{"compound": "bare h-La2O3(0001)", "system": "surface O atom (bonded to 3 La, and to Si of the adsorbate; 0.5 Å above the adsorbate-free surface's top heavy atom) beside reacted SiH2I2 (split into H2ISi (on La and O) and I (on La)), surface concentration Γ = 0.83 nm⁻²", "method": "r2SCAN+rVV10", "remark": "other products may be lower", "shortest O–La bond length [angstrom]": 2.59, "maximum O–La bond length [angstrom]": 2.68, "surface–adsorbate O–Si bond length [angstrom]": 1.62}